formula; symmetry; method; result
triclinic RaCrP2O7; P-1, no. 2; r²SCAN+U; "mean Bader charge on radium atoms 1.75 e; mean Bader charge on chromium atoms 1.53 e; mean Bader charge on phosphorus atoms 3.86 e; mean Bader charge on oxygen atoms -1.57 e"
triclinic Li3FeV(P2O7)2; P1, no. 1; r²SCAN+U; "distance to the convex hull 10 meV per atom; D_calc 2.95 g/cm³"